Simulation summary

| Formula | Symmetry | Case | Functional | Remark | Result |
|---|---|---|---|---|---|
| Ca2PrSi4 | No. 71 | - | r²SCAN, Reuss's bound at 300 K | - | BR (300 K, r2SCAN) 65.2 GPa |
| BaPd2Sn | Pmmn | - | PBEsol | - | B0 53 GPa |
| CuGaHf | No. 194 | - | r²SCAN+rVV10 | - | B0 145 GPa |
| ZnZrNb2O8 | C2/c | temperature: 300, grain: 20 | Boltzmann equation in the hybrid HSE06 | - | average κL at 300 K (HSE06, BTE) 3.10 W/mK; lowest directional lattice thermal conductivity at 300 K from the Boltzmann transport equation with HSE06 1.86 W/mK; κL,max/κL,min at 300 K (HSE06, BTE) 2.32; average fractional linewidth Γ/ω at T = 300 K from the HSE06 phonon BTE 2.85 %; wave-like tunneling fraction of κL at 300 K from the Boltzmann transport equation with HSE06 21.84 %; orientation-averaged phonon thermal conductivity at 300 K for a crystallite size of 20 nm, calculated with the HSE06 hybrid functional 2.13 W/mK |
| BLiMgN2 | No. 119 | gap: own, wavelength: 589, thickness: 500 | r²SCAN with independent particles and r²SCANh's gap, at long wavelengths | - | static refractive index in the independent-particle approximation 1.744; long-wavelength birefringence in the independent-particle approximation 0.245 |
| BiLa3O7 | No. 63 | - | Boltzmann equation in r²SCAN | - | fraction of the phonon thermal conductivity carried by interband tunneling at 300 K (r2SCAN BTE) 14.86 %; ratio of largest to smallest principal lattice thermal conductivity at 300 K from the phonon Boltzmann equation at the r²SCAN level 1.69; lattice thermal conductivity along the least conductive direction at 300 K (BTE, r2SCAN) 2.43 W/mK; mean phonon Γ/ω at 300 K (r2SCAN BTE) 4.53 %; directionally averaged lattice thermal conductivity κL at 300 K from the r2SCAN phonon BTE 3.19 W/mK |
| Sc5Sn3 | No. 193 | - | r2SCAN | the magnetic order is undecided | magnetization M 0.03 Bohr magnetons per atom |
| Nb2Rh5 | Cmmm | - | r2SCAN | - | formation energy per atom -0.57 eV/atom |
| As3Ti5 | No. 62 | (0 2 1) face | r2SCAN | - | WF 3.96 eV |
| AgPd2Pt | No. 65 | - | rev-vdW-DF2 | - | calculated density 13.82 g/cc; formation energy ΔEcp relative to the most competing phases -5 meV per atom; density of states at the Fermi energy 1.08 per eV per atom |
| Sr3Hg2 | P4/mbm | - | Ziman's formula (on r²SCAN's electron-phonon coupling, with PBEsol's spin-orbit correction) | - | relative increase in electron-phonon resistivity with temperature at 300 K in r²SCAN (spin-orbit correction included, if any) 0.337 % per K |
| C54 TiSi2 | Fddd | - | G0W0@r²SCAN | - | G0W0 electron lifetime at 2 eV 11.0 fs; electron IMFP at 2 eV (G0W0) 4.1 nm; electron IMFP at 5 eV (G0W0) 1.0 nm; G0W0 hole lifetime at 2 eV 7.7 fs; inelastic scattering length of holes at 2 eV in the G0W0 approximation 3.99 nm |
| MgTe4Ti2 | No. 12 | - | r2SCAN | - | B0 46 GPa |
| S2Sc2Se | No. 71 | - | HSE06 | - | calculated minimum direct band gap 2.54 eV |
| Nb2S8TaW | No. 44 | - | rev-vdW-DF2 | - | mean atomic volume 18.7 A^3/atom |
| Al4TiO8 | C2/m | - | r2SCAN | - | mean atomic volume 10.2 A^3/atom |